Formula  Space group  Functional  Atomic volume [Å^3/atom]
CoIr2  Cm, monoclinic  r2SCAN  13.4